Computed values

According to r2SCAN meta-GGA, LaInGeN2O2 (space group P3m1) has a direction-averaged hole mass m_h (harmonic mean) of 1.470 m_e.

According to DFT-LDA, ordered Ga0.2Al0.8P0.8As0.2 (space group R3m) (sheared by +1.2% between the [0001] and [11-20] axes) has a direction-averaged hole mass m_h (harmonic mean) of 0.313 m_e.

According to r2SCAN meta-GGA, Sn2ZnO2Cl2 (space group C2/m) has a direction-averaged hole mass m_h (harmonic mean) of 0.928 m_e.

According to r2SCAN meta-GGA, CsHS (space group P21/m) (cell parameters taken from CsHSe) has a direction-averaged hole mass m_h (harmonic mean) of 1.418 m_e.

At the r2SCAN+D3(BJ) level, C4H7BrINS2 (space group Cc) (-1.5% uniaxial deformation along [100]) shows a direction-averaged hole mass m_h (harmonic mean) of 2.162 m_e.

At the mBEEF level, Sr2MgH6 (space group P-3m1) (+2% axial strain along [11-20] at fixed cross-section) (remark: doubtful) shows a direction-averaged hole mass m_h (harmonic mean) of 1.053 m_e.

According to DFT (PBEsol), SbGaCl6 (space group R-3) (remark: doubtful) has a direction-averaged hole mass m_h (harmonic mean) of 1.543 m_e.

According to DFT (PBEsol), La4Ti3O12 (space group R-3) (-2% (11-20) biaxial strain) has a direction-averaged hole mass m_h (harmonic mean) of 1.120 m_e, an energy relative to the unstrained structure of 9.801 meV/atom and an average in-plane stress (tensile positive) of -6.440 GPa.

According to DFT (PBEsol), Be2Zn5S7 (space group R3m) (+3% biaxial strain in the (0001) plane) has a direction-averaged hole mass m_h (harmonic mean) of 0.517 m_e, an energy relative to the unstrained structure of 15.15 meV/atom and an average in-plane stress (tensile positive) of 4.516 GPa.

According to r2SCAN meta-GGA, Mg3Al2SiO8 (space group Cm) (+1% (010) biaxial strain) has a direction-averaged hole mass m_h (harmonic mean) of 3.456 m_e, an energy relative to the unstrained structure of 1.585 meV/atom and an average in-plane stress (tensile positive) of 2.876 GPa.

At the GLLB-SC level, TlLi2BiCl6 (space group R-3) shows a direction-averaged hole mass m_h (harmonic mean) of 0.991 m_e.

At the vdW-DF-cx level, NaSbV4O12 (space group P-1) (+3% (001) biaxial strain) (remark: doubtful) shows a direction-averaged hole mass m_h (harmonic mean) of 4.870 m_e.